Simulation summary

compound & system & method & remark & core-level O 1s binding energy (from the vacuum level of the adsorbate-free surface, calibrated to one measured line) [eV] & core-level O 1s binding-energy shift (relative to the substrate's own line) [eV] \\
\hline
α-cristobalite SiO2(101) with 4.9 single silanols per nm² & surface O atom (bonded to H and Si, and to Hf of the adsorbate; level with the adsorbate-free surface's top heavy atom) beside the adsorbed product of the step O-Hf(C5H5)(NMe2)2* + NH3 → O-Hf(NH2)(NMe2)2* + CpH (earlier: HfCp(NMe2)3 binds at O-H and loses NMe2 as HNMe2), coverage 0.61 per nm² & PBEsol ΔSCF on r²SCAN+rVV10 geometries & its lab check passed, but had no case like this; the product may have lower forms & 538.86 & 0.92 \\